## CeCu2Si2 (space group No. 139), at 4 GPa
PBEsol results
density of states within about 0.2 eV of the Fermi energy: 1.156 states/eV per atom

## FePt4Zn (space group P4/mmm), -1.5% biaxial strain in the (001) plane
AM05 results
density of states within about 0.2 eV of the Fermi energy: 0.593 states/eV per atom
near-EF spin polarization: -15.92 %
maximum site-projected spin moment: 2.896 μ_B

## Ti4CdSiC2 (space group No. 187)
MS1 results
density of states within about 0.2 eV of the Fermi energy: 0.402 states/eV per atom

## LaNiAl (space group No. 12)
OFR2 results
density of states within about 0.2 eV of the Fermi energy: 0.501 states/eV per atom

## TiGe3 (space group Cmcm)
PBEsol results
density of states within about 0.2 eV of the Fermi energy: 0.379 states/eV per atom
VRH shear modulus G: 67.59 GPa
Hill-averaged Young's modulus: 167.6 GPa
Poisson's ratio νH in the Hill approximation: 0.240
longitudinal acoustic velocity (polycrystalline average): 5.420 km s⁻¹
isotropic aggregate VS: 3.171 km s⁻¹

## Co2PtAl4 (space group No. 166)
r2SCAN results
density of states within about 0.2 eV of the Fermi energy: 0.372 states/eV per atom
VRH shear modulus G: 101.5 GPa
Hill-averaged Young's modulus: 252.9 GPa
c11: 316.6 GPa
c12: 101.0 GPa
c13: 93.29 GPa

## Sc3TaCo4 (space group No. 123), +2% biaxial strain in the (001) plane, other dimensions held
TPSS results
density of states within about 0.2 eV of the Fermi energy: 0.968 states/eV per atom

## AuOF (space group C2/m)
HSE06 results
density of states within about 0.2 eV of the Fermi energy: 0.434 states/eV per atom